DFT results

DFT-PBEsol predicts that monoclinic WP$_{2}$ (under +1.8% shear between [100] and [010]) has a density of states within about 0.2 eV of the Fermi level of 0.274 states/eV per atom, a Drude plasma energy (mean over directions) of 2.811 eV, a resistivity times mean free path, ρλ (mean over directions) of 27.87 10⁻¹⁶ Ω m², an energy relative to the unstrained cell of 1.746 meV/atom and a shear stress of 2.153 GPa.
DFT (LDA) predicts that C40 VSi2 (P6222) (+1.5% shear strain between [11-20] and [1-100]) has a density of states within about 0.2 eV of the Fermi level of 0.585 states/eV per atom, an energy relative to the unstrained cell of 1.459 meV/atom and a shear stress of 2.544 GPa.
mBEEF gives Sn2PbSi (P-6m2) (-3% uniaxial strain along [0001]) (remark: doubtful) a density of states within about 0.2 eV of the Fermi level of 0.137 states/eV per atom.
DFT-PBEsol predicts that TaNbMo$_{2}$C$_{2}$ (No. 156) has a density of states within about 0.2 eV of the Fermi level of 0.354 states/eV per atom, a shear modulus (Hill average) of 154.5 GPa, a Young's modulus (Hill average) of 388.9 GPa, an elastic constant C11 of 503.2 GPa, an elastic constant C12 of 131.2 GPa and an elastic constant C13 of 163.6 GPa.
DFT-r2SCAN gives V$_{2}$Mn$_{3}$Al (No. 65) (under uniaxial strain of +0.8% in the [100] direction) (remark: doubtful) a density of states within about 0.2 eV of the Fermi level of 0.335 states/eV per atom, a spin polarisation near the Fermi level of 54.26 %, a largest spin moment on one atom of 3.163 μB, an energy relative to the unstrained cell of 0.582 meV/atom and a uniaxial stress, positive in tension of 1.742 GPa.
DFT (LDA) gives LaTiCu$_{2}$Ga (No. 119) (constrained to the LaTiIr$_{2}$Ga lattice) a density of states within about 0.2 eV of the Fermi level of 0.907 states/eV per atom.
DFT-HSE06 gives ZrCuAl$_{5}$ (No. 123) a density of states within about 0.2 eV of the Fermi level of 0.423 states/eV per atom.
DFT-PBEsol gives BaCdSn (No. 44) a density of states within about 0.2 eV of the Fermi level of 0.237 states/eV per atom, a shear modulus (Hill average) of 24.32 GPa, a Young's modulus (Hill average) of 59.91 GPa, a Drude plasma energy (mean over directions) of 1.725 eV, a resistivity times mean free path, ρλ (mean over directions) of 80.99 10⁻¹⁶ Ω m² and a Poisson's ratio (Hill average) of 0.232.
LAK predicts that NbCu$_{2}$Pt (No. 123) has a density of states within about 0.2 eV of the Fermi level of 1.015 states/eV per atom and a mean Fermi velocity of 3.687 10⁵ m/s.
DFT-PBEsol predicts that Ga$_{2}$AlN$_{2}$As (No. 156) has a density of states within about 0.2 eV of the Fermi level of 0.186 states/eV per atom, a Drude plasma energy (mean over directions) of 3.416 eV, a Drude plasma energy (in the basal plane) of 3.614 eV, a resistivity times mean free path, ρλ (mean over directions) of 27.35 10⁻¹⁶ Ω m² and a resistivity times mean free path, ρλ (in the basal plane) of 25.53 10⁻¹⁶ Ω m².
DFT-PBEsol predicts that MgZrIrCo (F-43m) (-1.5% biaxial strain in the (110) plane) has a density of states within about 0.2 eV of the Fermi level of 0.337 states/eV per atom, a mean Fermi velocity of 3.355 10⁵ m/s, an energy relative to the unstrained cell of 6.812 meV/atom and a mean in-plane stress, positive in tension of -4.898 GPa.
rMS-RPBEl predicts that Mn$_{6}$AlGaN$_{2}$ (No. 225) has a density of states within about 0.2 eV of the Fermi level of 0.585 states/eV per atom, a spin polarisation near the Fermi level of -50.86 % and a largest spin moment on one atom of 3.077 μB.
WC gives TaAg2In (F-43m) a density of states within about 0.2 eV of the Fermi level of 0.664 states/eV per atom and a mean Fermi velocity of 3.012 10⁵ m/s.
DFT-r2SCAN predicts that Ni$_{2}$In$_{2}$Sb (No. 164) (constrained to the Au$_{2}$In$_{2}$Sb lattice) has a density of states within about 0.2 eV of the Fermi level of 0.583 states/eV per atom.
MS1 gives Ti$_{2}$SiC (No. 123) (under uniaxial strain of -0.5% in the [100] direction) a density of states within about 0.2 eV of the Fermi level of 0.149 states/eV per atom, an energy relative to the unstrained cell of 0.289 meV/atom and a uniaxial stress, positive in tension of -1.255 GPa.
DFT-PBEsol gives Lu2Pt2Al (Immm) (on the lattice of Lu2Ni2Al) a density of states within about 0.2 eV of the Fermi level of 0.612 states/eV per atom.
r2SCAN+D3(BJ)+SOC gives VSe$_{2}$ (No. 194) (constrained to the VS$_{2}$ lattice) a density of states within about 0.2 eV of the Fermi level of 0.190 states/eV per atom, a largest spin moment on one atom of 0.955 μB and a largest orbital moment on one atom, in size of 0.004 μB.
DFT-r2SCAN predicts that NiGa (No. 63) (constrained to the NbGa lattice) has a density of states within about 0.2 eV of the Fermi level of 0.602 states/eV per atom and a mean Fermi velocity of 4.926 10⁵ m/s.
vdW-DF-cx gives RhPtAl$_{2}$ (No. 65) a density of states within about 0.2 eV of the Fermi level of 0.307 states/eV per atom and a mean Fermi velocity of 7.511 10⁵ m/s.
DFT-HSE06 predicts that CaAuSb (No. 186) (under uniaxial strain of +1.2% in the [1$\bar{1}$00] direction) has a density of states within about 0.2 eV of the Fermi level of 0.016 states/eV per atom, an energy relative to the unstrained cell of 1.087 meV/atom and a uniaxial stress, positive in tension of 1.138 GPa.
HISS predicts that RuCo$_{3}$ (No. 166) has a density of states within about 0.2 eV of the Fermi level of 0.396 states/eV per atom, a spin polarisation near the Fermi level of -41.16 % and a largest spin moment on one atom of 2.082 μB.
DFT-PBEsol gives HfNiP (No. 187) (+2.4% equibiaxial strain in (0001)) a density of states within about 0.2 eV of the Fermi level of 0.561 states/eV per atom, a mean Fermi velocity of 4.199 10⁵ m/s, an energy relative to the unstrained cell of 18.81 meV/atom and a mean in-plane stress, positive in tension of 8.923 GPa.
r2SCAN+SOC gives RuPb$_{2}$ (No. 140) a density of states within about 0.2 eV of the Fermi level of 0.829 states/eV per atom.
DFT-r2SCAN predicts that Sc$_{2}$Te (No. 139) (+1.5% equibiaxial strain in (001)) has a density of states within about 0.2 eV of the Fermi level of 0.973 states/eV per atom, an energy relative to the unstrained cell of 4.096 meV/atom and a mean in-plane stress, positive in tension of 1.797 GPa.
DFT (LDA) gives HfPt (P4/nmm) a density of states within about 0.2 eV of the Fermi level of 0.786 states/eV per atom and a mean Fermi velocity of 3.895 10⁵ m/s.
DFT-HSE06 gives Tl$_{2}$Ga$_{2}$AlAs$_{5}$ (No. 160) (constrained to the Tl$_{2}$Ga$_{2}$AlSb$_{5}$ lattice) a density of states within about 0.2 eV of the Fermi level of 0.047 states/eV per atom.
HISS predicts that HfCu$_{4}$Al$_{3}$ (No. 123) has a density of states within about 0.2 eV of the Fermi level of 0.230 states/eV per atom.
DFT-HSE06 gives InGaPSb (No. 156) (under biaxial strain of -3% in the (0001) plane, other dimensions fixed) a density of states within about 0.2 eV of the Fermi level of 0.080 states/eV per atom.
DFT-PBEsol gives AuBO$_{2}$ (No. 122) a density of states within about 0.2 eV of the Fermi level of 0.430 states/eV per atom, a shear modulus (Hill average) of 45.09 GPa, a Young's modulus (Hill average) of 126.8 GPa, an elastic constant C11 of 329.3 GPa, an elastic constant C12 of 173.0 GPa and an elastic constant C13 of 177.2 GPa.
SCAN predicts that HfNiBi (No. 216) (-3% equibiaxial strain in (110)) has a density of states within about 0.2 eV of the Fermi level of 0.537 states/eV per atom and a mean Fermi velocity of 5.024 10⁵ m/s.
r2SCAN+SOC gives Ag$_{2}$Pd$_{3}$Zn (No. 123) a density of states within about 0.2 eV of the Fermi level of 0.280 states/eV per atom.
optB86b-vdW predicts that PdPt$_{2}$Sb$_{2}$ (No. 166) has a density of states within about 0.2 eV of the Fermi level of 0.372 states/eV per atom.